Simulation summary

DFT (r2SCAN) gives Ca3CuGe3 (C2/m) a product of resistivity and electron mean free path along the least favourable axis of 86.7 ×10⁻¹⁶ Ω m².